Within TASK on r2SCAN geometries, InN (P63mc) with Si on 6.25% of the In sites (2.0×10²¹ cm⁻³) (periodic array of neutral dopants, at the undoped r2SCAN lattice, no spin-orbit coupling) (remark: not checked against measurements) is found to have a band velocity at the Fermi surface normalized to the undoped band's (corrected for the dopant array's band folding) of 0.92, a fraction of spectral weight remaining in the unfolded band at the Fermi surface (FS) of 81 %, a Si-derived fraction of the band at the Fermi level E_F of 2.7 % and a projection of the pristine host band onto the atom the dopant replaces, at the Fermi surface of 2.4 %.